Computed values

* CaGe(PO4)2 in C2/c: Boltzmann equation in the hybrid HSE06 share of the lattice thermal conductivity that is tunnelling between modes in HSE06 at 300 K 13.6 %, ratio of the best direction's lattice thermal conductivity to the worst's at 300 K by the Boltzmann equation in HSE06 2.25, lattice thermal conductivity in its worst direction at 300 K by the Boltzmann equation in HSE06 2.14 W/(m K), mean width of the phonons, as a share of their frequency, in HSE06 at 300 K 2.4 %, mean lattice thermal conductivity at 300 K by the Boltzmann equation in HSE06 3.42 W/(m K)
* BaYCuS3 in Cmcm: Boltzmann equation in the hybrid HSE06 share of the lattice thermal conductivity that is tunnelling between modes in HSE06 at 300 K 5.61 %, ratio of the best direction's lattice thermal conductivity to the worst's at 300 K by the Boltzmann equation in HSE06 2.03, lattice thermal conductivity in its worst direction at 300 K by the Boltzmann equation in HSE06 1.77 W/(m K), mean width of the phonons, as a share of their frequency, in HSE06 at 300 K 2.3 %, mean lattice thermal conductivity at 300 K by the Boltzmann equation in HSE06 2.45 W/(m K)
* gadolinium disulfide (GdS2) in P2_1/c: Boltzmann equation in the hybrid HSE06 share of the lattice thermal conductivity that is tunnelling between modes in HSE06 at 300 K 5.81 %, mean width of the phonons, as a share of their frequency, in HSE06 at 300 K 1.9 %
* V2O3F in Cmcm: Boltzmann equation in the hybrid HSE06 share of the lattice thermal conductivity that is tunnelling between modes in HSE06 at 300 K 3.54 %, mean width of the phonons, as a share of their frequency, in HSE06 at 300 K 1.0 %
* Ba2GeP2 in P21/c: Boltzmann equation in the hybrid HSE06 share of the lattice thermal conductivity that is tunnelling between modes in HSE06 at 300 K 6.99 %, ratio of the best direction's lattice thermal conductivity to the worst's at 300 K by the Boltzmann equation in HSE06 1.13, lattice thermal conductivity in its worst direction at 300 K by the Boltzmann equation in HSE06 1.70 W/(m K), mean width of the phonons, as a share of their frequency, in HSE06 at 300 K 1.8 %, mean lattice thermal conductivity at 300 K by the Boltzmann equation in HSE06 1.80 W/(m K)